First-principles data

Task: estimate the r²SCAN+rVV10 result for rhombohedral zirconium dichloride (0001) on cubic barium sulfide (100).
Answer: work of separation 0.262 J/m², closest atomic contact across the interface 3.48 Å and interfacial dipole shift -0.0262 eV

Task: estimate the r²SCAN result for 211 MAX phase Ta2AlC.
Answer: ΔHf -0.59 eV per atom

Q: What does r²SCAN+rVV10 with HSE06 band edges give for rhombohedral aluminum fluoride (11-20) on a β-TeO3(11-20) substrate, fit 2?
A: The valence band step from the substrate to the film is -1.88 eV and the conduction band step from the substrate to the film is 5.72 eV.

Q: What does r²SCAN+rVV10 give for Im-3m Mo(110) on C2/m Lu2Si2O7(010), fit 2?
A: The closest atomic contact across the interface is 2.25 Å and the interfacial dipole shift is 2.49 eV.

Q: What does r²SCAN+rVV10 with HSE06 band edges give for hexagonal chromium aluminum carbide (0001)/cubic zinc sulfide (110), fit 3 (remark: this method failed a lab check: a barrier's change between two metals on one substrate)?
A: The Schottky barrier Φn is 0.985 eV and the Schottky barrier Φp is 2.42 eV.

Q: What does r²SCAN with HSE06 band edges give for Zr5Si3 on Ge(111)?
A: The Schottky barrier Φn is 0.409 eV and the Schottky barrier Φp is 0.243 eV.

Task: estimate the r²SCAN result for nickel germanide/aluminum antimonide (001).
Answer: interfacial energy 0.827 J/m²

Task: estimate the r²SCAN+rVV10 with HSE06 band edges result for Pmc21 AlGaN2(010) [wurtzite (10-10)] on Imma Zn2SnO4(101) [spinel (111)].
Answer: valence band step from the substrate to the film 0.813 eV and conduction band step from the substrate to the film 2.39 eV

Task: estimate the r²SCAN+rVV10 with HSE06 band edges result for rhombohedral sodium bifluoride (01-12) on a monoclinic indium tantalate (010) substrate, fit 2.
Answer: valence band step from the substrate to the film -3.32 eV and conduction band step from the substrate to the film 0.734 eV

Task: estimate the r²SCAN+rVV10 with HSE06 band edges result for tetragonal BaCu2O2(100) on an orthorhombic AlGaN2(100) [wurtzite (11-20)] substrate.
Answer: valence band step from the substrate to the film -0.0336 eV and conduction band step from the substrate to the film -1.84 eV

Q: What does r²SCAN+rVV10 give for tetragonal hafnium oxide (101) on cubic strontium fluoride (111)?
A: The work of separation is 0.953 J/m², the closest atomic contact across the interface is 2.08 Å and the interfacial dipole shift is 1.55 eV.

Q: What does r²SCAN+rVV10 with HSE06 band edges give for cubic calcium(100)/orthorhombic dicalcium germanide (001) (remark: this method failed a lab check: a barrier's change between two metals on one substrate)?
A: The Schottky barrier Φn is 0.330 eV and the Schottky barrier Φp is 0.365 eV.

Q: What does r²SCAN+rVV10 give for L12 CuAu3(100) on hexagonal niobium disilicide (10-10), fit 3?
A: The work of separation is 3.11 J/m², the closest atomic contact across the interface is 2.36 Å and the work function difference (film minus the substrate) is 1.35 eV.

Q: What does r²SCAN+rVV10 with HSE06 band edges give for hexagonal CaIn2P2(10-10) on a cubic barium stannate (110) substrate?
A: The valence band step from the substrate to the film is 3.31 eV and the conduction band step from the substrate to the film is 1.86 eV.

Q: What does a dielectric-dependent hybrid+SOC give for potassium niobate/K0.5Na0.5SbO3, (001) orientation, at the in-plane lattice constant of KNbO3?
A: The valence band step from the second layer to the first layer is 0.405 eV, the calculated energy gap of the first layer is 2.89 eV and the calculated energy gap of the second layer is 1.90 eV.

Q: What does r²SCAN+rVV10 give for hexagonal indium nitride (11-20) on cubic indium phosphide (100)?
A: The closest atomic contact across the interface is 1.77 Å.

Q: What does r²SCAN+rVV10 with HSE06 band edges give for Fm-3m ZrO2(110) on C2/c Nb2O5(100)?
A: The valence band step from the substrate to the film is -0.174 eV and the conduction band step from the substrate to the film is 0.715 eV.

Q: What does r²SCAN+rVV10 give for cubic Pd3Sn(110) on orthorhombic phosphorus(010) (remark: this method failed a lab check: work of separation)?
A: The work of separation is 2.08 J/m².

Q: What does r²SCAN+rVV10 give for scheelite-type SrZnF4(001) on cubic silicon(100)?
A: The work of separation is 1.17 J/m², the closest atomic contact across the interface is 1.66 Å and the interfacial dipole shift is -0.760 eV.

Q: What does r²SCAN+rVV10 give for cubic hafnium nitride (100) on cubic barium sulfide (100) (remark: this method failed a lab check: work of separation)?
A: The work of separation is 0.781 J/m².

Q: What does r²SCAN+rVV10 give for bcc lithium(110) on pyrite-type palladium diarsenide (110)?
A: The work of separation is 2.31 J/m², the closest atomic contact across the interface is 2.45 Å and the work function difference (film minus the substrate) is -1.57 eV.

As measured, Ni on ZrO2 has a work of adhesion of 0.9 J/m² (liquid metal).
Q: What does r²SCAN+rVV10 give for zirconia(111) (baddeleyite structure) with a nickel(111) overlayer (remark: this method failed a lab check: a work of adhesion's change between two substrates)?
A: The work of separation is 1.39 J/m², the work of adhesion (capped at twice the metal surface energy) is 1.39 J/m² and the equilibrium contact angle is 116 degrees.

Q: What does r²SCAN+rVV10 give for orthorhombic indium(I) iodide (111) on rock-salt lithium fluoride (100)?
A: The work of separation is 0.207 J/m², the closest atomic contact across the interface is 2.91 Å and the interfacial dipole shift is 0.305 eV.

Q: What does r²SCAN+rVV10 with HSE06 band edges give for hexagonal Al5C3N(0001) on an orthorhombic tantalum(V) nitride (110) substrate?
A: The valence band step from the substrate to the film is 0.504 eV and the conduction band step from the substrate to the film is 0.570 eV.